Q: What does BLYP give for monoclinic HfZrW2N4O4 (space group Cm, #8) (remark: doubtful: it includes the strain energy of another functional's geometry)?
A: The enthalpy of mixing ΔH_mix from the C2/m end members ZrWN2O2 and HfWN2O2 is 0.355 meV/atom.